Calculated properties

MgCd2Se3 in I-4m2, No. 119
functional: HSE06@PBE
calculated direct band gap: 2.024 eV

NiCuAl in P3m1, No. 156
functional: GGA-PBEsol
single-crystal elastic constant C13: 95.80 GPa
single-crystal elastic constant C33: 301.1 GPa
single-crystal elastic constant C44: 58.00 GPa
ν (Hill average): 0.328
polycrystalline longitudinal sound velocity: 5.774 km s⁻¹
v_t (polycrystal): 2.923 km s⁻¹

Cu3Al2InO6 in C2/m, No. 12
functional: PET-OMAD-S (machine-learned potential)
volume: 11.1 Å^3/atom

zinc-blende CdS in F-43m, at 0.5 GPa
functional: GGA-PBEsol
direction-averaged lattice contribution to the thermal conductivity at 300 K: 15.33 W/m·K
lattice thermal conductivity (κ_xx + κ_yy + κ_zz)/3 at 300 K with one isotope per element: 16.17 W/m·K
measured: CdS (P63mc) at ambient pressure: thermal conductivity = 0.2 W/(cm K), or 20 W/(m K) (300 K)